First-principles data

InSc2SbTe6 [Cm] was studied in r²SCAN+D3(BJ), where its heat of formation equals -0.83 eV/atom. Cr7V [Pm-3] was studied in SevenNet-0 (machine-learned potential), where its heat of formation equals -0.10 eV/atom.